According to r²SCAN+rVV10, Cs2HfPu2Se6 (C2/m, monoclinic) has an electron effective mass of 12.00 electron masses.
At the r²SCAN+rVV10 level, PbRb2S2 (P2_1/c, monoclinic) shows an electron effective mass of 0.86 electron masses.
At the r²SCAN level, BiPaMoO6 (P-31c) shows an electron effective mass of 6.40 electron masses.
At the r²SCAN+rVV10 level, C9H14ClNO4S2 (P-1, triclinic) shows an electron effective mass of 3.80 electron masses.
At the r²SCAN+U level, Fe4MgO16P4 (P-1, triclinic) shows an electron effective mass of 28.00 electron masses.
At the r²SCAN level, praseodymium disilicate (P2_1/c, monoclinic) shows an electron effective mass of 1.00 electron masses.
At the r²SCAN+rVV10 level, P3PaSr2 (C2/m, monoclinic) shows an electron effective mass of 0.71 electron masses.
At the r²SCAN level, In2NbO8Pa (Cmmm, orthorhombic) shows an electron effective mass of 2.00 electron masses.
At the r²SCAN level, KNiPaS4 (P-1, triclinic) shows an electron effective mass of 21.00 electron masses.
At the r²SCAN level, B4BaO12Sb2 (C2/c, monoclinic) shows an electron effective mass of 0.71 electron masses.
At the r²SCAN level, tetragonal lead tellurite shows an electron effective mass of 0.87 electron masses.
According to r²SCAN+U+rVV10, Br6CsCuMn (P1, triclinic) has an electron effective mass of 14.00 electron masses.
At the r²SCAN+rVV10 level, BrSeV (C2/m, monoclinic) shows an electron effective mass of 4.00 electron masses.
At the r²SCAN+rVV10 level, C5H9NS2 (P-1, triclinic) shows an electron effective mass of 1.90 electron masses.
According to r²SCAN, CaCO3 (P321) has an electron effective mass of 2.10 electron masses.
According to r²SCAN+rVV10, Br6CdCl2Na6 (Fm-3m, cubic) has an electron effective mass of 0.43 electron masses.